{"formula": "Au2ZnSnS4", "sg": "I-42m, tetragonal", "xc": "DFT (PBEsol)", "formation energy from the elements [eV per atom]": -0.3}
{"formula": "Co6BGe2", "sg": "P-62m, hexagonal", "xc": "DFT (PBEsol)", "formation energy from the elements [eV per atom]": -0.2}
{"formula": "Ta2InSe2S2", "sg": "Cm", "xc": "DFT (PBEsol)", "formation energy from the elements [eV per atom]": -0.9}
{"formula": "YbPt5", "sg": "Cm, monoclinic", "xc": "rVV10", "remark": "doubtful: it includes the strain energy of another functional's geometry", "formation energy from the elements [eV per atom]": -0.4}
{"formula": "ScNiCuAl", "sg": "P-3m1, trigonal", "xc": "SevenNet-0 (machine-learned potential)", "formation energy from the elements [eV per atom]": -0.5}
{"formula": "Fr2CuF5", "sg": "P4/mmm, tetragonal", "xc": "DFT (PBEsol)", "remark": "doubtful", "formation energy from the elements [eV per atom]": -2.1}
{"formula": "RuWO5", "sg": "C2/c, monoclinic", "xc": "LAK", "remark": "doubtful: it includes the strain energy of another functional's geometry", "formation energy from the elements [eV per atom]": -1.7}
{"formula": "Pt2SiGe2", "sg": "R3m", "xc": "DFT (PBEsol)", "formation energy from the elements [eV per atom]": 0.1}
{"formula": "MgCoC4N4Se4", "sg": "I-4, tetragonal", "xc": "hybrid DFT (HSE06)", "remark": "doubtful: it includes the strain energy of another functional's geometry", "formation energy from the elements [eV per atom]": 0.0}
{"formula": "ZrSi4C5", "sg": "R3m, rhombohedral", "xc": "MACE-MPA-0 (machine-learned potential)", "formation energy from the elements [eV per atom]": -0.1}
{"formula": "Tl4O5Te", "sg": "I4/m, tetragonal", "xc": "SevenNet-l3i5 (machine-learned potential)", "formation energy from the elements [eV per atom]": -0.8}
{"formula": "Pt2Se3", "sg": "R-3m, rhombohedral", "xc": "SevenNet-l3i5 (machine-learned potential)", "remark": "doubtful: it includes the strain energy of another functional's geometry", "formation energy from the elements [eV per atom]": -0.3}